Calculated properties

Q: What does PBEsol molecular dynamics give for one impact of a neutral 5 eV Cl atom on rearranged form of bare β-Si3N4(0001) (incident along the normal, on a line that passes 1.78 Å from N 0.8 Å below the top and 0.46 Å from Si 1.9 Å below the top, slab at 0 K) (remark: not checked against measurements; one trajectory, not a mean)?
A: The maximum depth d_max of Cl below the topmost host atom (negative above it) is 0.25 Å and the highest recoil energy among substrate atoms is 0.89 eV.